r2SCAN+rVV10 with HSE06 band edges run on cubic La2O3(110) on a cubic ZnSe(110) substrate finished: valence band discontinuity ΔEv (positive if higher in La2O3) = -1.64 eV, conduction band discontinuity ΔEc (positive if higher in La2O3) = 0.928 eV
r2SCAN+rVV10 with HSE06 band edges run on polar orthorhombic ZrO2(100) on a cubic MnS(100) substrate finished: valence band discontinuity ΔEv (positive if higher in ZrO2) = -2.80 eV, conduction band discontinuity ΔEc (positive if higher in ZrO2) = -0.122 eV